Calculated properties

When Co substituting for Al at the Σ5 (310)[001] symmetric tilt grain boundary in L12 Al3Sc (0.95 solute atoms per nm²) is calculated with r²SCAN, the d_min(Co-Al) is 2.37 Å and the expansion normal to the boundary relative to the clean boundary is -0.08 Å.